| Crystal | Symmetry | System | Theory | Result |
|---|---|---|---|---|
| SrCd2As2 | P-3m1 | - | r²SCAN+rVV10 | r2SCAN BTE 4ph share of heat-carrying phonon scattering at T = 300 K 8 %; max. principal κL (300 K, BTE, r2SCAN) 3.50 W m⁻¹ K⁻¹ |
| platinic oxide | C2/m | temperature: 300 | r2SCAN | r2SCAN BTE 4ph share of heat-carrying phonon scattering at T = 300 K 3 %; κ-weighted median phonon MFP (r2SCAN, BTE, 300 K) 185.2 nm |
| BaSr2Br5Cl | Pm | temperature: 300 | r2SCAN | r2SCAN BTE 4ph share of heat-carrying phonon scattering at T = 300 K 17 %; κ-weighted median phonon MFP (r2SCAN, BTE, 300 K) 5.4 nm |
| LiHgAlF6 | P-31c | temperature: 300 | r2SCAN | r2SCAN BTE 4ph share of heat-carrying phonon scattering at T = 300 K 11 %; κ-weighted median phonon MFP (r2SCAN, BTE, 300 K) 16.6 nm |
| barium thorium oxide | Pnma | temperature: 300 | r2SCAN | r2SCAN BTE 4ph share of heat-carrying phonon scattering at T = 300 K 14 %; κ-weighted median phonon MFP (r2SCAN, BTE, 300 K) 33.4 nm |
| AlRhO3 | R3m | temperature: 300, grain: 20 | r2SCAN | r2SCAN BTE 4ph share of heat-carrying phonon scattering at T = 300 K 2 %; κ-weighted median phonon MFP (r2SCAN, BTE, 300 K) 116.5 nm |
| RbAgO | I4/mmm | temperature: 300 | r2SCAN | r2SCAN BTE 4ph share of heat-carrying phonon scattering at T = 300 K 10 %; κ-weighted median phonon MFP (r2SCAN, BTE, 300 K) 20.4 nm |
| Si3O4NCl | Cm | temperature: 300 | r2SCAN | r2SCAN BTE 4ph share of heat-carrying phonon scattering at T = 300 K 18 %; κ-weighted median phonon MFP (r2SCAN, BTE, 300 K) 23.4 nm |
| Li3LuAs2 | P-3m1 | temperature: 300 | r2SCAN | r2SCAN BTE 4ph share of heat-carrying phonon scattering at T = 300 K 11 %; κ-weighted median phonon MFP (r2SCAN, BTE, 300 K) 39.0 nm |
| BiSbO3 | Pna21 | temperature: 300 | r2SCAN | r2SCAN BTE 4ph share of heat-carrying phonon scattering at T = 300 K 13 %; κ-weighted median phonon MFP (r2SCAN, BTE, 300 K) 12.7 nm |